{"formula": "atomic F adsorbed on Cu(100), with half a layer of Cl in fourfold hollows (c(2×2))", "case": "adsorbate surface density 0.99 × 10¹⁸ m⁻²", "xc": "vdW-DF2", "shortest adsorbate–surface F–Cu distance [angstrom]": 2.18}